1. CaPdAl6 (space group P4/mmm, No. 123): r²SCAN+SOC density of states within about 0.4 eV of the Fermi level 0.267 states/eV per atom
2. Ca6VO8 (space group Fm-3m, No. 225), Y atom occupying a Ca lattice site, substituted fraction x = 1/12: r2SCAN meta-GGA spin polarisation near the Fermi level 100 %, net spin moment of the cell 3 μB, largest spin moment on one atom 1.405 μB